Simulation summary

Compound  Space group  System  Method  Remark  Result
single molybdenum adatom on W(110) whose surface layer is a quarter In  -  -  transition-state theory on RPBE with r²SCAN+rVV10's prefactor  not checked against measurements; the added element's arrangement is assumed  hopping rate per path in the easiest direction at 25 °C 2.7e-22 s⁻¹; hopping rate per path in the easiest direction at 100 °C 2.5e-15 s⁻¹; hopping rate per path in the easiest direction at 250 °C 2.2e-07 s⁻¹; hopping rate per path in the easiest direction at 400 °C 0.0054 s⁻¹
polar orthorhombic (Pca21) Hf0.5Zr0.5O2 with Mg on 3.12% of the cation sites and compensating vacancies on 1.56% of the O sites  -  stress-free, one quasi-random Zr16Hf15MgO63 cell, single domain, axis 1 the long one and 3 along the polarization as counted from fluorite  HSE06  not checked against measurements  piezoelectric coefficient e33 -1.19 C/m²; piezoelectric coefficient e31 -1.78 C/m²; piezoelectric coefficient e32 -1.54 C/m²; piezoelectric coefficient e15 -0.30 C/m²; piezoelectric coefficient e24 0.57 C/m²
wurtzite ZnO  -  V_{O}-Cu_{Zn} associate, charge +2, spin 1/2, about Cs symmetry, nucleus: Zn with 4 O at 1.95 to 1.97 Å, 3.33 Å from the atom with the most spin, mean of 2 alike  HSE06  the isotropic part lacks core polarization  principal component of A(⁶⁷Zn) with the smallest absolute value -0.95 MHz; intermediate-magnitude principal value of the ⁶⁷Zn hyperfine tensor -1.56 MHz; ⁶⁷Zn A-tensor principal value (largest by magnitude) -1.82 MHz
unsupported (100) nanosheet comprising 6 cationic layers of orthorhombic Pbcn-ZrO2  -  indexed on a 5.0 × 5.6 × 5.2 Å cell, at +3% biaxial strain, bare  r²SCAN on r²SCAN+rVV10 geometries  not checked against measurements; the Pbcn crystal isn't quite a minimum  surface energy σ (mean of both faces, relative to the equally strained crystal) 1.78 J m-2; total energy minus that of the strain-free bulk P21/c structure 703.3 meV per cation; abs(E_vac(top face) − E_vac(bottom face)) 0.00 eV
S-doped Ru(10-10) (one substitutional S in the topmost layer)  -  -  rev-vdW-DF2  this method missed its lab check on pure metals; metastable, as the impurity lies lower away from the site  substitution energy of S for Ru (S referenced to gas-phase H2S minus H2, Ru to solid Ru) -1.36 eV; segregation energy relative to the equivalent site 4.6 Å below the surface (negative if this site is favored) -3.23 eV
beta-Ga2O3  C2/m  Mn on Ga's site, charge 0, spin 2, on the Ga site with 6 O at a mean 2.00 Å, about C1 symmetry, nucleus: Ga with 4 O at 1.83 to 1.87 Å, 3.31 Å from the atom with the most spin  PBEsol on HSE06 geometries  the isotropic part lacks core polarization  ⁶⁹Ga isotropic hyperfine coupling 12.9 MHz; axial hyperfine coupling constant b of ⁶⁹Ga (with A∥ = a + 2b) 0.78 MHz
rutile MgF2  -  point defect Ta_{Mg}  DD-RSH-CAM  -  highest stable charge q 3 e; lowest stable charge state -1 e
atomic N adsorbed on a free monolayer of MoS2, with one top S in 16 missing  -  coverage 0.72 per nm²  ωB97M-V//r²SCAN+rVV10  not checked against measurements  adsorption energy (negative if bound) -5.77 eV; adsorption energy E_ads, with ½ E(N2) as the adsorbate reference -0.76 eV